Computed values

Cu1 Fe2 Ge1 (space group P4/mmm); r2SCAN; crystallographic density D_x 8.35 g cm⁻³; energy above the convex hull of competing phases 62 meV per atom; cohesive energy E_c 4.26 eV atom⁻¹; DOS at the Fermi level 0.52 per eV per atom
Zr3PbC2 MAX phase, spin-paired calculation; r2SCAN; ΔE_f -0.9 eV atom⁻¹
Fe2 O7 Si2 (space group C2/m); r2SCAN+U; crystallographic density D_x 3.94 g cm⁻³; energy above the convex hull of competing phases 42 meV per atom
B6 Bi1 Fe1 O18 Sr6 (space group R-3); r2SCAN+U; bulk modulus B_0 84 GPa
Ag2 F4 Sr1 (space group I4/mmm); r2SCAN; bulk modulus B_0 75 GPa
Hf1 O6 Sn2 (space group Pmn2_1); r2SCAN+rVV10; crystallographic density D_x 7.76 g cm⁻³; energy above the convex hull of competing phases 19 meV per atom; cohesive energy E_c 5.98 eV atom⁻¹
SrCu2O3 (space group I41/amd); r2SCAN+U; elastic shear modulus 27 GPa; Young's modulus of elasticity 74 GPa
Ge1 O4 Sr2 (space group P2_1/m); the learned potential PET-MAD, at its own relaxed structure and not DFT's; volume V after geometry optimisation with a machine-learned force field 15.22 Å3/atom; MLFF-predicted E_form after MLFF relaxation -2.669 eV atom⁻¹; ΔE_MLIP vs. competing phases (all phases MLIP-relaxed) 90 meV per atom